DFT results

When the (11-20) surface of YScCS (R3m) (3.6 Å film) is calculated with PBEsol, the VBM depth below vacuum is 3.5 eV.
When Na2ZnCuF6 (Amm2) is calculated with optPBE-vdW, the net magnetization is 0.1 Bohr magnetons per atom.
When a (010) thin film of LaCo2Zn5 (~7 Å thick, indexed on the ordered crystal's axes, outermost Zn replaced by Ag) is calculated with PBEsol (remark: doubtful), the DOS within ~0.2 eV of E_F is 0.691 states/eV per atom.
When In substituting for Ir in D019 WIr3 (P63/mmc) (1 in 18) is calculated with HSEsol, the DOS within ~0.4 eV of E_F is 0.433 states/eV per atom.
When BaSrScTiO6 (F-43m, cubic) is calculated with r²SCAN, the DOS within ~0.4 eV of E_F is 0.604 states/eV per atom, the modulus of rigidity (Hill average) is 88.21 GPa, the Hill-averaged Young's modulus is 222.5 GPa, the VRH Poisson's ratio is 0.261, the speed of sound (longitudinal, polycrystalline) is 7.250 km s⁻¹ and the transverse acoustic velocity v_T in polycrystalline form is 4.123 km s⁻¹.
When Ag2HgGeS2Se2 (Fmm2, orthorhombic) is calculated with r²SCAN (remark: doubtful: the gap is so narrow that the bands may be inverted), the orientationally averaged effective hole mass (harmonic average) is 0.141 mₑ.
We ran PBEsol on a neutral O monovacancy (4-fold site) in Ca2PtO4 (Cmmm, orthorhombic) (vs. pure elements, 28 atoms/cell) and found that its formation energy E_f is 2.8 eV.
When Hf substituting for Ta (next to 8 Ta) in Ta7Mo (Cmmm) (7.14% Hf) is calculated with HSE06, the DOS within ~0.4 eV of E_F is 0.994 states/eV per atom.
We ran rev-vdW-DF2 on the (010) surface of TaNbMoP3 (Amm2) (9.8 Å film) and found that its calculated band-gap energy is 0.0 eV.
When P on the S site (site 2 of 5) in Sn3Ge2S5Se5 (P1, triclinic) (1-in-10 replacement) is calculated with SCAN+rVV10, the net spin magnetic moment per cell is 0.989 μB and the largest atomic spin magnetic moment is 0.213 μB.
We ran HSE06 on a (11-20)-oriented IrCo surface (P-6m2, hexagonal) (film thickness 7.9 Å) and found that its calculated band-gap energy is 0.0 eV.
When neutral Ca on the Zn site in Ca3Cu2Zn2P4 (P-3m1, trigonal) (44 atoms per supercell) is calculated with r²SCAN, the mean outward relaxation of the nearest neighbours around the defect is 0.159 Å and the greatest distance moved by any host atom is 0.177 Å.
We ran MACE-MPA-0 (machine-learned potential) on YbGdCu4 (I-4m2, tetragonal) (remark: doubtful) and found that its energy relative to the composition-weighted average of YbCu2 and GdCu2 in their Fd-3m forms is -3.189 meV per atom.
We ran HSE06 on a (010)-oriented KNaPdS2 surface (Cmc2_1, orthorhombic) (film thickness 5.5 Å) and found that its EA is 1.4 eV.
We ran SevenNet-l3i5 (machine-learned potential) on Pt on the Hg site in stannite Cu2HgGeS4 (I-42m, tetragonal) (1-in-4 replacement) and found that its ΔE_sub is 0.9 eV.
When a (110)-oriented BaCaZnAs2 surface (Cmc2_1, orthorhombic) (film thickness 8.4 Å) is calculated with r²SCAN, the VBM depth below vacuum is 3.1 eV.
When MgBePb2P4 (I-4, tetragonal) is calculated with PBEsol (remark: doubtful: the gap is so narrow that the bands may be inverted), the conduction-band effective mass is 0.21 mₑ.
We ran rev-vdW-DF2 on InRhBr6 (C2, monoclinic) and found that its ΔH_f is -0.9 eV per atom.
When a neutral In monovacancy in InAl5P2As4 (P3m1, trigonal) (48 atoms per supercell) is calculated with PBEsol, the net spin magnetic moment per cell is 0.993 μB and the largest atomic spin magnetic moment is 0.171 μB.
We ran optPBE-vdW on a neutral Sn monovacancy (7-fold site) in Ni3Sn7 (Im-3m, cubic) (Sn-rich environment, 40 atoms per supercell) (remark: doubtful: it includes the strain energy of another functional's geometry) and found that its formation energy E_f is -0.5 eV.
When a (001)-oriented Ta6RhPt5 surface (Immm, orthorhombic) (film thickness 17.8 Å) is calculated with SCAN+rVV10, the work function is 4.7 eV.
When the (11-20) surface of Zr4GeC2As (P-6m2) (5.0 Å film) is calculated with PBEsol, the work function is 3.5 eV.
We ran LDA on a (110)-oriented ZrNb4Mn5 surface (P4/mmm, tetragonal) (film thickness 4.3 Å) (remark: doubtful: it includes the strain energy of another functional's geometry) and found that its E_surf is 2.8 J m⁻².
We ran HSE06 on neutral Zn on the Ti site in ZnTiF6 (Fm-3m, cubic) (32 atoms per supercell) (remark: doubtful: a hybrid seldom loses a moment, so this one has probably kept a false state from its start) and found that its calculated largest gap near E_F is 5.265 eV, its calculated energy of the lowest unoccupied state relative to the highest occupied state is 0.000 eV, its net spin magnetic moment per cell is 0.000 μB and its largest atomic spin magnetic moment is 0.000 μB.